Computed values

ordered AlSb0.75As0.25 (P-43m), manganese interstitial defect (Mn_i), alloy with an ordered atomic arrangement | r²SCAN+rVV10 with HSE06 band edges (remark: a lower state may be missing; a further charge may be stable) | maximum stable charge state 2 e | q_min (lowest stable charge state) 0.00 e